DFT results

Within DFT (LDA), NbMo2 (No. 63) (under 6 GPa) is found to have a D(E) averaged from about 0.2 eV below to about 0.2 eV above E_F of 0.521 states/eV per atom.
Sm2ZnAl (No. 123) was studied in hybrid DFT (HSE06), where its D(E) averaged from about 0.2 eV below to about 0.2 eV above E_F equals 0.619 states/eV per atom, its spin polarisation in the vicinity of the Fermi level equals 22.75 % and its largest single-site spin moment (m_max) equals 5.305 μ_B.
VGeP (I4mm) was studied in DFT (PBEsol), where its ΔE_f equals -0.45 eV per atom.
ordered Hf0.5Zr0.5O2 (No. 7) ((001) in-plane biaxial strain of -1%) was studied in DFT (r2SCAN) (remark: without LO-TO splitting), where its highest optical phonon frequency at Γ equals 745 cm-1.